Simulation summary

| Formula | Theory | Remark | Result |
|---|---|---|---|
| Fm-3m Al(111) on Fm-3m K2Te(111) | r²SCAN+rVV10 with HSE06 band edges | this method failed a lab check: a barrier's change between two metals on one substrate | electron barrier 1.14 eV; hole barrier 1.64 eV |
| Tl(0001) on Ta2C(01−12) (anti-CdI2 structure) | r²SCAN+rVV10 | - | work of separation 2.20 J/m²; work of adhesion (at most twice the metal's surface energy) 0.938 J/m²; contact angle 0 degrees; spacing 1.93 Å |
| P21/m Ta2Se3(10-1) on P42/mcm AgTaF6(001) | r²SCAN+rVV10 with HSE06 band edges | this method failed a lab check: a barrier's change between two metals on one substrate | electron barrier 1.65 eV; hole barrier 3.55 eV |
| Mo (110)/rutile-structured TiO₂ (100) stack | r²SCAN+rVV10 | this method failed a lab check: a work of adhesion's change between two substrates | work of separation 1.91 J/m²; work of adhesion (at most twice the metal's surface energy) 1.91 J/m²; contact angle 116 degrees |
| Pd₁₃Te₃ (100) [Fd-3m] on top of BaPd (010) [Cmcm] | r²SCAN+rVV10 | - | work of separation 2.34 J/m²; shortest distance across 2.60 Å; contact potential 2.58 eV |
| AlGaN₂ (100) [Pmc2₁] [wurtzite (11-20)] on top of KLaO₂ (10-14) [R-3m] | r²SCAN+rVV10 | - | work of separation 2.06 J/m²; shortest distance across 1.90 Å; interface dipole 4.29 eV |
| CoSi (100) [P2₁3] on top of Cu (111) [Fm-3m], lattice match 3 | r²SCAN+rVV10 | - | work of separation 3.33 J/m²; shortest distance across 2.33 Å; contact potential -0.386 eV |
| Cu (110) [Fm-3m] on top of As₂Se₃ (010) [P2₁/c] | r²SCAN+rVV10 | - | shortest distance across 2.30 Å; interface dipole -0.726 eV |